bare amorphous Al2O3, etch step *OH + *OH → *O + H2O(g) (H2O forming from OH and a neighbouring OH; once the site has reacted with 2 HF), at a site with one O that starts bonded to H at 0.97, Al at 1.86 and Al at 1.87 Å, whose 0.97 Å bond breaks, 1.11 nm² cell by r²SCAN+rVV10 (remark: one patch of a glass that a learned potential made) → computed band gap of the thin slab at the transition state, including surface states 4.48 eV, computed band gap E_g of the thin slab after reaction (surface states included, any gas-phase product removed) 4.36 eV
chlorine-covered α-cristobalite SiO₂(101) at 4.9 Cl atoms/nm², etch step (*O)3SiCl + HF(g) + H2O(g) → (*O)2SiClF + *OH + H2O(g) (HF breaking the Si-O back bond, with H2O as the proton's relay), 1.63 nm² supercell by r²SCAN+rVV10 → computed band gap of the thin slab before the reaction step, including surface states 6.80 eV, computed band gap of the thin slab at the transition state, including surface states 6.33 eV, computed band gap E_g of the thin slab after reaction (surface states included, any gas-phase product removed) 6.68 eV
bare (1̄11) surface of monoclinic ZrO₂, reaction Ti(OiPr)4 → Ti(OiPr)3* + OiPr* (dissociative adsorption), 1.33 nm² surface cell by HSE06-D3(BJ)//r²SCAN+rVV10 → computed thin-slab band gap including surface states before the reaction 5.25 eV, top of the slab's occupied states referenced to vacuum before the step -7.57 eV, energy of the slab's lowest unoccupied state relative to the vacuum level before reaction -2.32 eV, computed E_gap (thin slab, incl. surface states, products adsorbed) 4.35 eV
Si(110), with one H on each top Si atom, etch step H2O2(g) → H2O (near the surface, with no covalent bond to it) + O (on the site's own Si and its neighbour Si), with the surface's Si-Si (the named bond) parted (the first reaction of H2O2 near the Si-Si chain bond of (*Si)(*SiH)2SiH), 1.25 nm² cell by HSE06-D3(BJ)//r²SCAN+rVV10 (remark: its k-points omit Γ, so the gap may be too wide) → computed band gap of the thin slab before the reaction step, including surface states 2.51 eV, highest occupied orbital energy of the initial slab on the absolute vacuum scale -5.54 eV, slab LUMO energy vs. vacuum before the reaction step -3.03 eV, computed band gap of the thin slab at the transition state, including surface states 1.14 eV, computed electronic gap of the thin slab model with surface-bound products, counting surface states 2.47 eV
(0001)-oriented beta-Si₃N₄ with surface concentrations of 6.0 NH₂/nm2 and 6.0 NH/nm2, reaction N-H* + SnCl4 → N-SnCl3* + HCl (first ligand exchange), 1.50 nm² surface cell by r²SCAN+rVV10 → computed thin-slab band gap including surface states before the reaction 3.70 eV, computed thin-slab E_g including surface states after reaction and desorption of any gaseous byproduct 1.91 eV
otherwise H-covered Si(001)-2×1, with its top layer of Ge, reaction B(C2H5)2* → BH(C2H5)* + C2H4(g) (β-hydride elimination; the group's β H atom goes to the B atom that bore the alkyl) at the two atoms of one dimer (Ge-B(C2H5)2 and Ge-H), 2.36 nm² surface cell by HSE06-D3(BJ)//r²SCAN+rVV10 (remark: its k-points omit Γ, so the gap may be too wide) → computed thin-slab band gap including surface states before the reaction 2.45 eV, top of the slab's occupied states referenced to vacuum before the step -5.33 eV, energy of the slab's lowest unoccupied state relative to the vacuum level before reaction -2.87 eV, computed thin-slab E_g including surface states after reaction and desorption of any gaseous byproduct 2.45 eV, post-reaction HOMO level of the slab relative to E_vac (any gaseous by-product removed) -5.41 eV, slab ε_LUMO referenced to the vacuum level (after the step, any evolved gas removed) -2.96 eV
Ge(100)-(2×1), with one H on each dimer atom, etch step (*Ge)2(*GeH)Ge(OCH3) + HF(g) → (*Ge)2GeF(OCH3) + *GeH2 (HF breaking the Ge-Ge dimer bond), 1.28 nm² cell by HSE06-D3(BJ)//r²SCAN+rVV10 (remark: its k-points omit Γ, so the gap may be too wide) → computed band gap of the thin slab before the reaction step, including surface states 1.74 eV, highest occupied orbital energy of the initial slab on the absolute vacuum scale -5.20 eV, slab LUMO energy vs. vacuum before the reaction step -3.45 eV, computed band gap of the thin slab at the transition state, including surface states 1.58 eV, computed electronic gap of the thin slab model with surface-bound products, counting surface states 1.84 eV
AlN(101̄0) facet whose top Al atoms each carry one OH and whose top N atoms each carry one H, etch step *Al + *NH + HF(g) + HF(g) → *Al-F + *NH-H + HF(g) (HF splitting its H-F bond over Al and NH, with a second HF as the proton's relay), 0.93 nm² supercell by HSE06-D3(BJ)//r²SCAN+rVV10 (remark: other bonds change too; the saddle covers only a later part of the step; the surface is metastable, as it has a lower form) → computed band gap of the thin slab at the transition state, including surface states 5.83 eV